First-principles data

Calculations on Rb2Na2Cu2SbP [Pm] with DFT-PBEsol yield a formation energy from the elements of -0.28 eV atom⁻¹.
With DFT-r2SCAN, we obtain for Pb5Bi2OSe [P4/mmm] a formation energy from the elements of -0.31 eV atom⁻¹.
Calculations on Ag3NbSeTe3 [Ima2] (Cm order with 42% unlike pairs) with DFT (LDA) (remark: doubtful: it includes the strain energy of another functional's geometry) yield a formation energy from the elements of -0.09 eV atom⁻¹.
With DFT-PBEsol, we obtain for Cs2Na2HfS4 [C222] a formation energy from the elements of -1.35 eV atom⁻¹.
Calculations on Ru4Co4Si3Ge [Pm] with DFT-PBEsol yield a formation energy from the elements of -0.36 eV atom⁻¹.
Calculations on Li2CrF4 [C2/m] with DFT-HSE06 yield a formation energy from the elements of -2.85 eV atom⁻¹.
Calculations on Nb2CrMn3Ni6 [C2/m] with DFT-r2SCAN (remark: doubtful) yield a formation energy from the elements of -0.06 eV atom⁻¹.
Calculations on Hf3Co2Ni3 [P-62m] with DFT-PBEsol yield a formation energy from the elements of -0.41 eV atom⁻¹.
Calculations on CrAu6In [P4/mmm] (FM) with r2SCAN-L (remark: doubtful: it includes the strain energy of another functional's geometry) yield a formation energy from the elements of -0.03 eV atom⁻¹.
With PET-MAD-S 1.6 (machine-learned potential), we obtain for Sc4Ru3Pd [I41/amd] a formation energy from the elements of -0.74 eV atom⁻¹.
Calculations on La2Au6In [Fm-3m] with vdW-DF-cx (remark: doubtful: it includes the strain energy of another functional's geometry) yield a formation energy from the elements of -0.48 eV atom⁻¹.
Calculations on Mg2ZrTiPd4Bi4 [I-4] with SevenNet-l3i5 (machine-learned potential) yield a formation energy from the elements of -0.50 eV atom⁻¹.
Calculations on Ga2B4N5As [P3m1] with DFT-HSE06 (remark: doubtful: it includes the strain energy of another functional's geometry) yield a formation energy from the elements of 0.14 eV atom⁻¹.
With DFT-r2SCAN, we obtain for SrLa2Al2Ge4 [P1] (P1 ordered phase) a formation energy from the elements of -0.67 eV atom⁻¹.
Calculations on Cd6SSe2Te3 [Pm] with PET-OMAD-S (machine-learned potential) yield a formation energy from the elements of -0.47 eV atom⁻¹.
With DFT-r2SCAN, we obtain for Ir2Rh3Pt2 [C2/m] a formation energy from the elements of 0.00 eV atom⁻¹.